First-principles data

r2SCAN-D4//PBE0-D3(BJ) gives the gas-phase reaction CuCp(NH3) → CuCp + NH3 (remark: this method missed its lab check) an enthalpy of bond dissociation at 298 K of 161.7 kJ/mol.
ωB97M(2)//PBE0-D3(BJ) gives the gas-phase reaction AlF2 → AlF + F (remark: not checked against measurements) an enthalpy of bond dissociation at 298 K of 429.6 kJ/mol.